r2SCAN+rVV10 run on Ca4Bi9CdSbO30 [P3] finished: energy relative to the most stable decomposition products = 47 meV per atom
r2SCAN+rVV10 run on Pd4Pt2Au3Bi [Imm2] finished: magnetic moment = 0.0 μB per atom
r2SCAN+rVV10 run on NaBiTeS [R3m] finished: computed lowest direct bandgap = 1.87 eV
r2SCAN+rVV10 run on ZrTiFeNiSb2 [P21/m] finished: magnetic moment = 0.0 μB per atom
r2SCAN meta-GGA run on Ru4Ge3(1 0 0) surface [I-43d] finished: WF = 4.8 eV
r2SCAN meta-GGA run on Cu2TaPdTe4(2 0 1) surface [P-42m] finished: surface energy per unit area = 0.5 J/m^2
r2SCAN meta-GGA run on Zn3TeO6 [Ia-3] finished: volumetric mass density = 6.28 g/cm3, energy relative to the most stable decomposition products = 44 meV per atom, cohesive energy E_c = 3.80 eV/atom
DFT (PBEsol) run on Ti9O2N8 [R-3m] finished: magnetic moment = 0.0 μB per atom
r2SCAN+U+rVV10 run on SnV2O7 [Pa-3] finished: cell volume per atom = 17 A^3/atom
r2SCAN+rVV10 run on Ti3Si3TeSe2 [Cmm2] finished: volumetric mass density = 5.26 g/cm3, energy relative to the most stable decomposition products = 13 meV per atom, cohesive energy E_c = 4.98 eV/atom, DOS at the Fermi level = 0.20 per eV per atom
r2SCAN meta-GGA run on Co4GeSi7 [Fd-3m] finished: formation enthalpy = -0.3 eV/atom
learned potential, on a structure that it relaxed and DFT didn't run on NiIn3 [P42/mnm], (101) surface finished: E_ads(H) from an ML potential on its own relaxed geometry without DFT relaxation = -0.03 eV, E_ads of CO (MLIP energy and geometry, no DFT relaxation) = -0.95 eV, MLIP-predicted ΔE_H* − ΔE_CO* on a structure relaxed with the MLIP only = 0.92 eV
vdW-DF3-opt2 run on B1 PbSe finished: formation enthalpy = -0.6 eV/atom; vs expt.: formation enthalpy -102.9 kJ/mol, or -0.5332 eV/atom (298 K)
r2SCAN meta-GGA run on Sr2Ca3LaCu2Zn4Si6 [C2/m] finished: magnetic moment = 0.0 μB per atom
r2SCAN+rVV10 run on YScN2 [R-3m] finished: magnetic moment = 0.0 μB per atom
r2SCAN+rVV10 run on Zn2SnO4 [P4122] finished: formation enthalpy = -1.8 eV/atom
r2SCAN meta-GGA run on InAlCl4(0 0 1) surface [I41/a] finished: ionization potential = 7.2 eV
RPBE run on Au4HgSb12 [Im-3], slab: large finished: energy of adsorption of OH (GGA-RPBE) = 0.27 eV, energy of adsorption of OOH (GGA-RPBE) = 3.68 eV, ΔE_OH* − ΔE_OOH* calculated with RPBE = -3.41 eV
r2SCAN meta-GGA run on Zn2OH(OH) [Cmc21] finished: formation enthalpy = -1.0 eV/atom
r2SCAN+rVV10 run on Cu2ZnGeTeS3 [Cm] finished: formation enthalpy = -0.4 eV/atom
r2SCAN+U+rVV10 run on LiV2SbOF14 [Cc] finished: formation enthalpy = -2.7 eV/atom
r2SCAN meta-GGA run on Ba2Sr2HfZr3O12 [P21] finished: bulk modulus B_0 = 159 GPa
r2SCAN+rVV10 run on YPdTe2(0001) surface [P-3m1] finished: surface energy per unit area = 0.1 J/m^2
the study of a defect (r2SCAN+rVV10, against HSE06's band edges, with one trapped carrier's self-interaction removed) run on CaInS2Cl [P3m1], Sr atom occupying a Ca lattice site finished: defect formation energy at mid-gap under the most favorable growth conditions = 0.43 eV